Simulation summary

Task: estimate the DFT (PBE) result for Al6 Ta1 Ti1 in P4/mmm, no. 123 (-0.5% biaxial strain in the (001) plane).
Answer: ε$_⊥$ (normal to the (001) plane) 0.198 %

Q: What does r2SCAN meta-GGA give for Ge4 Ni4 Pd3 Si1 in I4mm, no. 107 (+1% biaxial strain in the (001) plane)?
A: The ε$_⊥$ (normal to the (001) plane) is -0.836 %.

Q: What does r2SCAN meta-GGA give for Cd2 Hg1 S3 in I$\bar{4}$m2, no. 119 (-1% biaxial strain in the (001) plane)?
A: The ε$_⊥$ (normal to the (001) plane) is 1.502 %.

Q: What does DFT (PBEsol) give for Ge3 Ta5 in I4/mcm, no. 140 (+2.4% biaxial strain in the (001) plane)?
A: The ε$_⊥$ (normal to the (001) plane) is -1.960 %.

Q: What does DFT (PBE) give for As1 Cu4 Sb1 in P4mm, no. 99 (+0.75% biaxial strain in the (001) plane) (remark: doubtful)?
A: The ε$_⊥$ (normal to the (001) plane) is -0.639 %.

Task: estimate the DFT (PBEsol) result for Al6 Ga1 Sb7 in I$\bar{4}$m2, no. 119 (+1% biaxial strain in the (001) plane).
Answer: ε$_⊥$ (normal to the (001) plane) -1.009 %

Task: estimate the DFT (PBE) result for TiNb3Co8 in P-4m2 (-1.5% biaxial strain in the (001) plane).
Answer: ε$_⊥$ (normal to the (001) plane) 1.408 %

Q: What does DFT-LDA give for As1 In2 P1 in P$\bar{4}$m2, no. 115 (+1% biaxial strain in the (001) plane)?
A: The ε$_⊥$ (normal to the (001) plane) is -1.115 %.